DFT results

- Mn₂YLaSi₂C (space group No. 8): r2SCAN+SOC magnetic anisotropy energy density 0.095 MJ/m³, E_MAE 0.037 meV per magnetic atom
- Cu₄LaGe₂ (space group No. 65): r2SCAN minimum copper–germanium bond distance d_min 2.42 Å, minimum lanthanum–germanium bond distance d_min 3.24 Å
- Al₃IrTi₂ (space group No. 194): r2SCAN elastic tensor component C11 253 GPa, elastic tensor component C12 81.8 GPa, elastic tensor component C13 101 GPa, elastic tensor component C33 300 GPa, elastic tensor component C44 104 GPa
- Ti₂LiO₄ (space group No. 12): r2SCAN+U shifted to the HSE06 gap refractive index in the long-wavelength limit 2.60, electronic contribution to the dielectric constant 6.75, RI at 589 nm 1.90, birefringence Δn at long wavelengths 0.553, birefringence at a wavelength of 589 nm 0.566, photon energy at which the direct absorption coefficient reaches 1 μm⁻¹ 1.51 eV
- NICl (space group No. 14): r2SCAN+rVV10 closest N–N contact distance 1.09 Å, minimum iodine–chlorine bond distance d_min 2.57 Å
- TaMo4 (space group I4/mmm): r2SCAN average QTAIM charge of Ta 0.61 e, average QTAIM charge of Mo -0.15 e
- Sn₂Pd₂Mg₂Ca (space group No. 166): r2SCAN DOS(E_F) (with SOC) 0.45 per eV per atom
- Sn₂ClF₃ (space group No. 198): r2SCAN avg. Bader vol. (Sn) 24.3 Å^3, avg. Bader vol. (Cl) 28.9 Å^3, avg. Bader vol. (F) 14.2 Å^3
- Mo₂NbTe₄Se₂ (space group No. 160): r2SCAN+rVV10 bulk modulus B 40 GPa
- Ag7IrF12 (space group P-1): r2SCAN elastic tensor component C45 -2.8 GPa, elastic tensor component C46 1.2 GPa, elastic tensor component C56 -0.9 GPa
- ThLi₂Cl₈ (space group No. 12): r2SCAN+rVV10 cell volume per atom 29.2 Å³ per atom
- ZnAg₂Cu (space group No. 44): r2SCAN density of states at the Fermi level 0.25 per eV per atom